Computed values

compound & symmetry & method & m$_e$* (DOS) [mₑ] & N$_C$ (300 K) [per cm³] & spacing of the two lowest conduction bands in the spin channel of the CBM [eV] & effective hole mass [mₑ] & valence band DOS mass [mₑ] & VB effective density of states at 300 K [per cm³] \\
\hline
tetragonal Cr$_2$La$_2$O$_7$Ra & #139 & r²SCAN+U & 1.2 & 3.4e+19 & 0.13 & 3.3 & 4.3 & 2.2e+20 \\